Within TASK on r2SCAN+rVV10 geometries, Br-doped 2H-WSe<sub>2</sub> (P63/mmc, 6.25% of Se sites substituted, 2.0×10²¹ cm⁻³) (bulk layered crystal, periodic array of neutral dopants, at the undoped r2SCAN+rVV10 lattice, no spin-orbit coupling) (remark: not checked against measurements) is found to have a shift on doping of the fourth-lowest level into which the conduction band edge splits of 0.150 eV and a weight in the spectral function of the fourth-lowest split conduction-band-edge level of 9 %.
H<sub>i</sub>–Ga<sub>Mg</sub> in periclase (MgO) (charge -2, C3v symmetry, local vibrational mode: the highest of 2) was studied in RPBE at r2SCAN's lattice, where its harmonic vibrational frequency (78-site supercell, single k-point) equals 1667 1/cm.
Within hybrid DFT (HSE06), F<sub>i</sub>–B<sub>Si</sub> in 4H-SiC (P6<sub>3</sub>mc) (4H polytype, charge -1, spin 1/2, on the quasi-cubic site of Si, about C1 symmetry, nucleus: Si with 4 C at 1.80 to 1.91 Å, 1.8 Å from the atom with the most spin) (remark: this charge is never the stable one; the isotropic part lacks core polarization) is found to have a ²⁹Si principal hyperfine coupling constant (smallest in magnitude) of -4.13 MHz, a middle principal silicon-29 HFC value by magnitude of -6.00 MHz and a ²⁹Si HF tensor principal value A<sub>ii</sub> (largest in magnitude) of -13.0 MHz.
the elementary step SiH<sub>2</sub>CH<sub>2</sub>CHCH<sub>2</sub>* → CH<sub>2</sub>CHCH<sub>2</sub>* + SiH<sub>2</sub>* over (Ni,Si)-terminated NiSi(010) indexed with b < a < c was studied in optB88-vdW//rev-vdW-DF2 (remark: not checked against measurements), where its surface reaction energy ΔE, each adsorbate in its own cell equals 0.01 eV.
A surface Si atom (bonded to H and 2 Si, and to S of the adsorbate; 0.3 Å above the adsorbate-free surface's top heavy atom) beside adsorbed atomic S on hydrogen-passivated Si(111) surface with one H per outermost Si atom (coverage 0.87 per nm²) was studied in HSE06 ΔSCF on r2SCAN+rVV10 geometries (remark: its lab check passed, but had no case like this; at best metastable, as a reacted form is lower; a bond of the surface opens), where its Si 2p3/2 binding energy (referenced to the vacuum level of the adsorbate-free surface, calibrated to one measured line) equals 104.51 eV and its Si 2p3/2 binding energy shift relative to the substrate peak equals 0.45 eV.
An H atom (of a hydroxyl; nearest O at 0.989 and 2.60 Å; its O has Ga at 1.91 Å (which has 5 O), Ga at 1.99 Å (5 O)) at interstitial H (charge -1; as a hydroxyl; nearest metals In at 2.4 Å, Ga at 2.4 Å, Ga at 2.5 Å, Ga at 2.8 Å and Ga at 3.1 Å) in amorphous In-Ga oxide (In:Ga = 1:1) was studied in HSE06 on r2SCAN geometries (remark: such values missed their lab check, which had only other elements; a learned potential made the glass; it may ionize in a larger cell; metals trap two of the electrons, and in HSE06 such forms are almost never as stable as charge +1), where its ²H quadrupole coupling C_Q (eQV_zz/h) equals 0.240 MHz and its electric-field-gradient (EFG) asymmetry η equals 0.01.
Within binary-encounter-Bethe (BEB) theory on G0W0 levels//ωB97X-D3(BJ), gaseous ZnCl(acac) (name: (acetylacetonato)chlorozinc) (remark: not checked against measurements) is found to have an electron energy E<sub>max</sub> at peak ionization cross section of 84 eV.
Within PBEsol on HSE06 geometries, a Li<sub>Ga</sub> center in cubic GaP (charge -1, spin 1/2, about C3v symmetry, nucleus: P with 4 Ga at 2.36 to 2.38 Å, 3.75 Å from the atom with the most spin, mean of 3 alike) (remark: the isotropic part lacks core polarization; in a test radical the isotropic part was over 25% off the all-electron value) is found to have an isotropic ³¹P hyperfine coupling constant of 20.5 MHz and a dipolar ³¹P hyperfine coupling T (A∥ = A<sub>iso</sub> + 2T) of 16.6 MHz.
Within LAK on r2SCAN geometries, a Ga atom (bonded to 5 O; 3.33 Å from the defect) (the lower in coupling of 2 such) at interstitial H (charge +1; as a hydroxyl; nearest metals Ga at 2.3 Å, Ga at 2.5 Å, Ga at 2.6 Å, In at 2.8 Å and In at 2.9 Å) in amorphous InGaO_x (In/Ga = 1/2) (remark: such values missed their lab check; a learned potential made the glass) is found to have a ⁷¹Ga quadrupole coupling constant (C_Q) of -12.9 MHz.
An In atom (bonded to 6 O at 2.13 to 2.37 Å) in amorphous 2:3:1 indium-gallium-zinc oxide (defect-free, quenched sample 8) was studied in r2SCAN with semicore states (remark: such values missed their lab check, which had only other elements; a learned potential made the glass), where its C_Q(¹¹⁵In) equals 177 MHz.
Within RPBE//rev-vdW-DF2, atomic O adsorbed on Rh(111) precovered with 9.9 F per nm² (1.01 nm² cell) (remark: the same calculation in rev-vdW-DF2 missed its lab check on clean surfaces) is found to have a formation energy with H<sub>2</sub>O(g) and H<sub>2</sub>(g) as reference states of 1.29 eV and an adsorption energy difference from the bare surface (positive if weaker) of 0.68 eV.
Within r2SCAN+rVV10, the removal of one surface atom as AsCl3(g) on In<sub>0.5</sub>Ga<sub>0.5</sub>As (110) surface, bare before adsorption, with 2.7 × 10¹⁴ Cl atoms/cm² adsorbed (1.46 nm² cell) (remark: not checked against measurements; a rebuilt layer, which a real surface needn't reach; an upper bound; the alloy is an ordered stand-in) is found to have a removal energy at the easiest site found, with any ligands taken from the surface of 4.36 eV.
Zn<sub>2</sub>SnO<sub>4</sub> (P<sub>4122</sub>) with 6.25% of the Sn atoms replaced by Ce (7.7×10²⁰ cm⁻³) (periodic array of neutral dopants, at the undoped r2SCAN lattice, no spin-orbit coupling) was studied in TASK on r2SCAN geometries (remark: not checked against measurements), where its calculated mean energy of the second-lowest Ce f level in the gap (above the valence band edge) equals 2.73 eV, its calculated bottom of the second-lowest Ce f level in the gap (above the valence band edge) equals 2.71 eV, its calculated top of the second-lowest Ce f level in the gap (above the valence band edge) equals 2.74 eV, its filling of the second-lowest Ce f level in the gap equals 0.0 % and its share on Ce of the second-lowest Ce f level in the gap equals 97 %.
Within rev-vdW-DF2, the band of the antisymmetric C-H stretch of CH3 bonded to three Ru (2 modes per cell) at the reacting site after the step InMe3 → InMe2* + Me* on bare Ru(0001) (1.0 nm² cell) (remark: the product may have lower forms) is found to have a bond length averaged over the stretching bonds of 1.125 Å.
Within RPBE//rev-vdW-DF2, the reaction Ti(CH3)2Cp2* + H* → Ti(CH3)2(Cp)* + CpH* on Si-terminated C54-TiSi2(111) precovered with 13.2 H per nm² (1.82 nm² cell) (remark: the layer has a lower arrangement that the search missed; the surface itself rearranges; the layer rearranges into a lower form than its reference; the search may have missed a lower arrangement of the layer; may include a further rebuilding of the surface; only an estimate, as no saddle converged; the clean surface's cell may differ in width; the clean surface's value is doubtful) is found to have a ΔE<sub>TS</sub> relative to the clean surface (gas-phase reference for both) of -0.57 eV.
the first transition state in the aqueous cleavage of the Si-O bond of Si(OH)3-OB(OH)3⁻ (a cluster model of borosilicate glass) by H2F3⁻ (3 further explicit waters, etchant at 1 mol/L, associative path; at this point: Si-F forms) was studied in B3LYP-D4/C-PCM (remark: continuum solvation is poor at so high a charge), where its Si–O distance to the leaving group equals 1.629 Å, its absolute value of the imaginary frequency equals 178 1/cm, its length of the forming Si–F bond equals 2.153 Å and its angle between the forming bond and the leaving-group bond equals 83 deg.
Within hybrid DFT (HSE06), Al on Ti's site next to F on O's site in anatase TiO2 (I41/amd) (charge +1, spin 1/2, about C1 symmetry, nucleus: O with 3 Ti at 1.91 to 2.00 Å, 2.71 Å from the atom with the most spin) (remark: a lower, rearranged state exists) is found to have a N<sub>p</sub>↑ − N<sub>p</sub>↓ in the atom's PAW sphere of 0.035 electrons.
Within LAK on r2SCAN geometries, a Ga atom (bonded to 4 O; 3.20 Å from the defect) at interstitial H (charge +1; as a hydroxyl; nearest metals Ga at 2.4 Å, Zn at 2.6 Å, Ga at 3.2 Å, Zn at 3.4 Å and Zn at 3.6 Å) in amorphous GaZnO_x (Ga/Zn = 1/1) (remark: such values missed their lab check; a learned potential made the glass; includes a lasting rearrangement of the glass; the sign means little, as η is near 1) is found to have a ⁷¹Ga quadrupole coupling constant (C_Q) of -9.2 MHz.
Within hybrid DFT (HSE06), a Se<sub>O</sub> center in cubic SrTiO<sub>3</sub> (remark: the host's gap is unsure) is found to have a (4+/2+) charge transition level above the VBM of 1.55 eV, a (4+/2+) charge transition level below the CBM of 1.78 eV, a (2+/0) charge transition level above the VBM of 1.66 eV and a (2+/0) charge transition level below the CBM of 1.67 eV.
a short-circuited Al(111)/wurtzite Al<sub>0.67</sub>Sc<sub>0.33</sub>N(0001)/Al(111) capacitor (8 cation planes thick, ordered alloy with zigzag chains of the rarer cation, fcc Al strained to fit the film, abrupt single-domain model, polarized from bottom to top, with one N vacancy in the layer of cation plane 5 from the bottom, one per 55 Å², neutral cell, planes counted from the interface that the polarization points away from) was studied in r2SCAN+rVV10 (remark: not checked against measurements; an electrode reconstructed), where its mean cation Bader charge q<sub>Bader</sub> in cation plane 1 equals 2.22 e, its mean cation Bader charge q<sub>Bader</sub> in cation plane 2 equals 2.23 e, its mean cation Bader charge q<sub>Bader</sub> in cation plane 3 equals 2.23 e, its mean cation Bader charge q<sub>Bader</sub> in cation plane 4 equals 2.13 e, its mean cation Bader charge q<sub>Bader</sub> in cation plane 5 equals 2.06 e and its mean cation Bader charge q<sub>Bader</sub> in cation plane 6 equals 2.22 e.
Within r2SCAN with half a core hole, an O atom (of a hydroxyl; neighbours Zn at 1.91 Å (which has 4 O), Zn at 2.01 Å (4 O), Zn at 2.09 Å (5 O); H at 0.993 Å; 0.99 Å from the defect) at interstitial H (charge +1; as a hydroxyl; nearest metals Ga at 2.3 Å, Zn at 2.4 Å, Zn at 2.4 Å, Ga at 2.7 Å and Zn at 2.7 Å) in amorphous In-Ga-Zn oxide (In:Ga:Zn = 1:3:2) (1 eV broadening, energy scale calibrated to ZnO's measured peak) (remark: such values missed their lab check; a learned potential made the glass) is found to have a X-ray absorption onset E<sub>onset</sub> at the O K edge (0.25 Mb criterion) of 534.02 eV, an O K-edge XAS centroid (528–548 eV) of 540.84 eV, an O K-edge NEXAFS peak position (1st of 3) of 538.2 eV, a hν at the 2nd of 3 O K-edge absorption maxima of 542.2 eV and an energy position of peak 3 of 3 in the O K-edge absorption spectrum of 546.7 eV.
Within one-shot HSE06 on r2SCAN+rVV10 orbitals and geometries, a substrate-free HfO<sub>2</sub> film 8 cation layers thick, cut parallel to the (-101) plane of the monoclinic P21/c crystal (with 3 NH3 taken up on each face per 35 Å² cell) (remark: this method missed its lab check; some molecules are loosely bound and turn easily; sensitive to the arrangement of H; the k-mesh can miss a band edge) is found to have a depth of the bulk valence band maximum below the average of the two surface vacuum levels of 5.46 eV.
An O atom (of a hydroxyl; neighbours In at 2.25 Å (which has 6 O), In at 2.26 Å (5 O), In at 2.39 Å (6 O); H at 0.988 Å; 0.99 Å from the defect) at interstitial H (charge -1; as a hydroxyl; nearest metals In at 2.6 Å, In at 2.8 Å, In at 2.8 Å, In at 2.8 Å and In at 3.2 Å) in amorphous InZnO_x (In/Zn = 2/1) was studied in r2SCAN ΔSCF (remark: a learned potential made the glass; it may ionize in a larger cell; metals trap two of the electrons, and in HSE06 such forms are almost never as stable as charge +1; includes a lasting rearrangement of the glass; without the cell's charged background, about 0.2 eV higher per unit of positive charge), where its ΔE<sub>B</sub>(O 1s) with respect to the pristine-film O average equals 0.97 eV.
An Os<sub>i</sub> center in orthorhombic ZrSi<sub>2</sub> (Cmcm) was studied in optB86b-vdW on r2SCAN geometries (remark: not checked against measurements), where its dissolution energy of Os, referenced to bulk Os equals -0.04 eV.
The band of the rock of CH3 bonded to N (mixed with the N-C stretch of CH2 bonded to C and N; rock of CH3 bonded to C; the higher in wavenumber of 2 such; one mode per cell) at the reacting site after the step N-Hf(NH2)(NEtMe)2* + NH3 → N-Hf(NH2)2(NEtMe)* + HNEtMe (earlier: Hf(NEtMe)4 binds at N-H and loses NEtMe as HNEtMe, then NH3 replaces the grafted group's NEtMe with NH2, releasing HNEtMe) on β-Si<sub>3</sub>N<sub>4</sub>(0001) (NH<sub>2</sub>: 6.0 nm⁻², NH: 6.0 nm⁻²) (1.5 nm² cell) was studied in r2SCAN+rVV10 (remark: the product may have lower forms), where its band composition (share of the assigned motion) equals 41 %.
Within r2SCAN+rVV10, S-substituted tetragonal HfO<sub>2</sub> (P42/nmc) with S on 1.56% of the anion sites (stress-free, Hf32O63S cell) (remark: not checked against measurements; the tetragonal cell is distorted, and is tetragonal only on average) is found to have a shortest cell edge in the pseudocubic setting of 5.083 Å, a pseudocubic lattice parameter b<sub>pc</sub>, with a<sub>pc</sub> ≤ b<sub>pc</sub> ≤ c<sub>pc</sub> of 5.092 Å and a maximum pseudocubic lattice parameter of 5.239 Å.
one Sn atom incorporated in the a-SiC:H network with 42% H (charge 0, mean over cells) was studied in HSE06 on r2SCAN geometries (remark: not checked against measurements; the glass is a bond-switching model; a lower path may be missing), where its effective migration barrier over 10 Å, measured from the lowest site equals 2.84 eV.
ZrO<sub>2</sub>:Ce (Pca2₁, Ce on 6.25% of cation sites) ((111) film at +1% biaxial strain, one quasi-random Zr30Ce2O64 cell, uniform polarization reversal through the tetragonal structure) was studied in DFT-LDA (remark: not checked against measurements), where its polarisation switching barrier equals 24.2 meV per formula unit, its relative energy of the reversed state (initial state = 0, dopants not redistributed) equals -0.1 meV per formula unit and its spontaneous polarization P<sub>s</sub> (half the switched charge along c) equals 50.8 μC cm⁻².
an extra Pd atom in amorphous ZrB2 (relaxed from the largest voids, mean over sites) was studied in DFT (r2SCAN) (remark: a learned potential made the glass), where its net Bader charge on Pd at the saddle point of the lowest-barrier jump equals -0.81 e, its QTAIM atomic volume of Pd at the saddle point of the hop with the smallest migration barrier equals 18.6 Å3, its local moment on the Pd atom at the top of the lowest migration barrier equals 0 μ_B and its distance from Pd to its nearest atom at the easiest hop's saddle equals 2.05 Å.
thermal ALD, film: CoSi<sub>2</sub>, starting surface: CoSi<sub>2</sub>(110), mixed Co/Si termination, pulse sequence: Co(CO)<sub>3</sub>(NO), SiH<sub>3</sub>Cl (doses: 10 Pa for 2 s then 100 Pa for 10 s, with 5 s purges) was studied in a mean-field microkinetic model on RPBE//rev-vdW-DF2 (worse than guessing on published processes) (remark: this model missed its lab check; the model has no sink for the precursor's carbon, so any that stays limits growth; saturation is unsure, as dense layers rebuild the surface; no growth of CoSi2, with solid Si3N4 favoured; that may be false, as this functional puts deposition too far uphill), where its net Co loading per cycle at T = 100 °C equals 0.00 atoms/nm², its net Si loading per cycle at T = 100 °C equals 0.00 atoms/nm², its net Co loading per cycle at T = 200 °C equals 0.00 atoms/nm², its net Si loading per cycle at T = 200 °C equals 0.00 atoms/nm², its net Co loading per cycle at T = 300 °C equals 0.018 atoms/nm² and its net Si loading per cycle at T = 300 °C equals 0.037 atoms/nm².
Within r2SCAN+rVV10, the band of the Ge-O stretch of OH bonded to Ge (3 modes per cell) at the reacting site before the step O-H* + MoO2Cl2 → O-MoO2Cl* + HCl on (2×1)-reconstructed Ge(100) surface with each dimer capped by one OH and one H and all OH on the same side of the row (1.3 nm² cell) is found to have a bond length averaged over the stretching bonds of 1.812 Å and a bond-projected interatomic force constant in Cartesian coordinates of 19.5 eV/Å².
Sn<sub>Ga</sub>–Li<sub>Ga</sub> in beta-Ga<sub>2</sub>O<sub>3</sub> (C2/m) (charge -1, on the Ga site with 6 O at 1.94 to 2.07 Å) was studied in DFT (r2SCAN) (remark: such values missed their lab check), where its O 1s XPS binding energy shift from the pristine host (initial-state approximation, one atom 3.3 Å away from the defect center) equals -1.39 eV, its initial-state O 1s core-level binding-energy shift relative to the perfect crystal (single atom 3.4 Å from the defect center, lower value of the 2 inequivalent sites at that distance) equals -1.11 eV, its initial-state ΔE<sub>B</sub>(O 1s) w.r.t. perfect crystal (one atom at r = 3.4 Å from defect center, higher-valued of 2 site types at this r) equals 0.10 eV and its O 1s XPS binding energy shift from the pristine host (initial-state approximation, one atom 3.5 Å away from the defect center) equals 0.07 eV.